Computed values

vdW-DF-cx gives a two-dimensional structure of CrSiTe3 in R-3, rhombohedral (1-layer slab) a hole mass (harmonic mean over directions) of 0.275 m_e and a largest spin moment on one atom of 3.104 μB.
PBE+D3 predicts that a two-dimensional structure of Sn2S3Se in Cm, monoclinic (1-layer slab) (remark: doubtful) has a hole mass (harmonic mean over directions) of 0.452 m_e.
PBE+D3(BJ) predicts that hafnium titanium sulfide (Hf3TiS8) in P2/m, monoclinic has a hole mass (harmonic mean over directions) of 0.581 m_e.
GGA-PBE gives CdSnO3 in C2/m (remark: doubtful) a hole mass (harmonic mean over directions) of 1.488 m_e.
r2SCAN meta-GGA gives YScTaNbO8 in P2, monoclinic (remark: doubtful) a hole mass (harmonic mean over directions) of 2.064 m_e.
GGA-PBE predicts that a two-dimensional structure of HfSSe in Cm, monoclinic (number of layers: 2) has a hole mass (harmonic mean over directions) of 0.216 m_e.
r2SCAN meta-GGA gives BaSnHfZrO6 in Fmm2, orthorhombic (remark: doubtful) a hole mass (harmonic mean over directions) of 2.056 m_e.
GGA-PBE gives cadmium mercury zinc sulfide (CdHgZnS3) in P3m1, trigonal a hole mass (harmonic mean over directions) of 0.211 m_e.
r2SCAN meta-GGA gives magnesium zinc selenide (MgZnSe2) in R-3m, rhombohedral (remark: doubtful) a hole mass (harmonic mean over directions) of 0.564 m_e.
PBE+D3(BJ) gives indium gallium aluminum phosphide (InGaAlP3) in Imm2, orthorhombic a hole mass (harmonic mean over directions) of 0.243 m_e.
GLLB-SC predicts that Si2SeS3 in C2, monoclinic has a hole mass (harmonic mean over directions) of 1.504 m_e.
GGA-PBEsol gives ScBi3O4Se2 in Amm2, orthorhombic a hole mass (harmonic mean over directions) of 0.678 m_e and a highest zone-centre vibration of the computed cell of 556.6 cm⁻¹.
DFT-LDA gives niobium molybdenum rhenium sulfide (NbMoReS6) in Cm, monoclinic a hole mass (harmonic mean over directions) of 0.863 m_e.
WC predicts that Al6PAs5 in Pm, monoclinic has a hole mass (harmonic mean over directions) of 0.250 m_e.
r2SCAN meta-GGA predicts that strontium hafnium titanium oxide (Sr2HfTiO6) in P4mm, tetragonal (remark: doubtful) has a hole mass (harmonic mean over directions) of 1.259 m_e.
GGA-PBE gives Zn2Cd6S3Se5 in Cm, monoclinic a hole mass (harmonic mean over directions) of 0.262 m_e.
r2SCAN+D3(BJ)-ATM gives magnesium cadmium zinc oxide (Mg2CdZn3O6) in P31m, trigonal (remark: doubtful) a hole mass (harmonic mean over directions) of 0.773 m_e.
GGA-PBEsol predicts that GeSn5N8 in Pm, monoclinic (remark: doubtful: the gap is so narrow that the bands may be inverted) has a hole mass (harmonic mean over directions) of 2.149 m_e.
revTPSS predicts that Th2SiGeO8 in I-4m2, tetragonal (remark: doubtful) has a hole mass (harmonic mean over directions) of 1.429 m_e.
GGA-PBEsol predicts that Pb4HfZrSn2O12 in Amm2, orthorhombic has a hole mass (harmonic mean over directions) of 0.641 m_e and a highest zone-centre vibration of the computed cell of 809.3 cm⁻¹.
DFT-LDA gives SnSi2C3 in Imm2, orthorhombic (remark: doubtful) a hole mass (harmonic mean over directions) of 0.502 m_e.
GGA-PBEsol gives Zr3Si2GeN8 in C2, monoclinic (remark: doubtful) a hole mass (harmonic mean over directions) of 1.529 m_e.
TASK gives Cd2Mg5Hg3S8TeSe in Pm, monoclinic a hole mass (harmonic mean over directions) of 0.476 m_e.
RPBE predicts that cadmium magnesium zinc oxide (Cd2Mg3ZnO6) in Cm, monoclinic (remark: doubtful) has a hole mass (harmonic mean over directions) of 2.432 m_e.